First-principles data

r²SCAN+rVV10 run on fluorinated α-Al2O3(0001) with 10.2 F/nm², top Al atom (originally bonded to 3 F and 3 O) carrying 1 NMe2 (the surface has 1 F fewer), in a rebuilt form of the surface, 1.37 nm² cell (remark: the surface has many rebuilt forms, and lower ones may exist) finished: Δz(Al), outward positive = 0.06 angstrom